{"compound": "TiPtSi", "space_group": "F-43m", "method": "HSE06 hybrid DFT", "calculated band gap [eV]": 1.67}
{"compound": "ordered InSb0.125As0.875", "space_group": "F-43m, cubic", "method": "r2SCAN+rVV10", "calculated band gap [eV]": 0.00}
{"compound": "Li-Pd-Be compound LiPd2Be15", "space_group": "P3m1, trigonal", "method": "r2SCAN meta-GGA", "calculated band gap [eV]": 0.00}
{"compound": "KZnAl2P3 (potassium zinc aluminum phosphide)", "space_group": "Ama2, orthorhombic", "method": "HSE06 hybrid DFT", "calculated band gap [eV]": 1.14}
{"compound": "boron nitride", "space_group": "Imm2, orthorhombic", "method": "DD-RSH-CAM", "calculated band gap [eV]": 4.67, "experiment": "BN (hexagonal, P63/mmc): band gap = 6.4 eV (approximate)"}
{"compound": "CoTaO4", "space_group": "P-421m", "method": "r2SCAN meta-GGA", "calculated band gap [eV]": 1.40}
{"compound": "RbSn16Si3Sb3", "space_group": "R3m", "method": "HSE06 hybrid DFT", "calculated band gap [eV]": 0.42}
{"compound": "AlOF", "space_group": "Cmmm", "method": "r2SCAN meta-GGA", "calculated band gap [eV]": 6.17}
{"compound": "Mg6NbO8 (magnesium niobium oxide)", "space_group": "Pmma, orthorhombic", "method": "HSE06 hybrid DFT", "calculated band gap [eV]": 1.66}
{"compound": "gallium selenate", "space_group": "R-3, rhombohedral", "method": "HSE06 hybrid DFT", "calculated band gap [eV]": 4.96}
{"compound": "ordered Hg0.375Zn0.625Se", "space_group": "Pm, monoclinic", "method": "HSE06 hybrid DFT", "calculated band gap [eV]": 1.21}
{"compound": "Ag3Cu3V2Te8", "space_group": "R3m", "method": "HSE06 hybrid DFT", "calculated band gap [eV]": 1.12}
{"compound": "Ge3SiO8", "space_group": "Cmmm", "method": "HSE06 hybrid DFT", "calculated band gap [eV]": 4.51}
{"compound": "NbVB2 (niobium vanadium boride)", "space_group": "Amm2, orthorhombic", "method": "r2SCAN meta-GGA", "calculated band gap [eV]": 0.00}
{"compound": "bismuth indate", "space_group": "R3c, rhombohedral", "method": "HSE06 hybrid DFT", "calculated band gap [eV]": 4.22}
{"compound": "Li2Cu9NiGa4S16", "space_group": "P-42m", "method": "r2SCAN meta-GGA", "calculated band gap [eV]": 0.00}